{"formula": "tetragonal Ag₂GeHgSe₄", "sg": "I-42m", "xc": "optB88-vdW", "density of states within about 0.2 eV of the Fermi level [states/eV per atom]": 0.166}
{"formula": "orthorhombic AlPt₂Sc₃", "sg": "Immm", "xc": "optB88-vdW", "density of states within about 0.4 eV of the Fermi level [states/eV per atom]": 0.634}
{"formula": "monoclinic CdCu₂STe₃Ti", "sg": "Cm", "xc": "GGA-PBEsol", "lowest optical phonon at the zone centre (negative if imaginary) [cm⁻¹]": 42.30}
{"formula": "Sc2TaTi3Fe6", "sg": "I4mm", "xc": "PET-OMat-S (machine-learned potential)", "transverse speed of sound in a polycrystal [km/s]": 3.289, "elastic Debye temperature [K]": 455.0}
{"formula": "orthorhombic Al₃AsNP", "sg": "Imm2", "case": "at 5 GPa", "xc": "r2SCAN meta-GGA", "lattice constant a [Å]": 3.636, "lattice constant b [Å]": 3.639, "lattice constant c [Å]": 14.82, "density [g/cm³]": 3.401, "mean distance to the nearest neighbour [Å]": 2.151, "shortest distance from As to its first shell of neighbours [Å]": 2.349}
{"formula": "monoclinic Cd₂Hg₂S₂SeTe", "sg": "Pm", "case": "+1% uniaxial strain along [010]", "xc": "GGA-PBEsol", "energy relative to the unstrained cell [meV/atom]": 0.379, "uniaxial stress, positive in tension [GPa]": 0.434}
{"formula": "In3GaN4", "sg": "I-42m", "case": "+3% biaxial strain in the (001) plane", "xc": "GFN1-xTB (tight binding)", "energy relative to the unstrained cell [meV/atom]": 9.538, "mean in-plane stress, positive in tension [GPa]": 3.141}
{"formula": "cubic BCGa₂Ti₆", "sg": "Fm-3m", "xc": "HSE06 hybrid DFT", "bulk modulus [GPa]": 159}
{"formula": "rhombohedral CoNiPt₂Si₂", "sg": "R3m", "xc": "GGA-PBEsol", "volume [Å³ per atom]": 13}
{"formula": "monoclinic CNTaV₃", "sg": "Cm", "xc": "r2SCAN meta-GGA", "remark": "doubtful: the cells may differ in a second way, such as a distortion that only some of them made, so their differences needn't come from the stated change", "resistivity at 300 K [μΩ cm]": 25}
{"formula": "monoclinic HfS₃SeSn", "sg": "Cm", "xc": "r2SCAN+rVV10", "remark": "doubtful: it includes the strain energy of another functional's geometry", "energy of formation [eV per atom]": -1.2}
{"formula": "monoclinic O₆PbSn₂", "sg": "Cm", "xc": "GGA-PBEsol", "mean electron mass [electron masses]": 0.20}
{"formula": "cubic CdH₆IrRb", "sg": "F-43m", "xc": "revTPSS", "mean electron mass [electron masses]": 1.09}
{"formula": "trigonal Ag₂Al₄CuIr", "sg": "P3m1", "case": "+0.8% uniaxial strain along [11-20]", "xc": "vdW-DF-cx", "density of states within about 0.2 eV of the Fermi level [states/eV per atom]": 0.236}
{"formula": "NbW2Mo3", "sg": "Amm2", "xc": "GGA-PBEsol", "volume [Å³ per atom]": 16}
{"formula": "tetragonal PtTaZr", "sg": "P4/nmm", "xc": "GGA-PBEsol", "elastic constant C33 [GPa]": 185.4, "elastic constant C44 [GPa]": 43.71, "Poisson's ratio (Hill average)": 0.403, "longitudinal speed of sound in a polycrystal [km/s]": 3.949, "transverse speed of sound in a polycrystal [km/s]": 1.589, "elastic Debye temperature [K]": 202.3}